First-principles data

Q: What does r2SCAN+rVV10 give for Cs₂NaBAs₂ (C2/m, no. 12)?
A: The heat of formation is -0.51 eV atom⁻¹.

Task: estimate the r2SCAN result for Mg₈Pd₂Zn (C2/m, no. 12).
Answer: NN Mg–Pd separation 2.69 angstrom and NN Mg–Zn separation 2.78 angstrom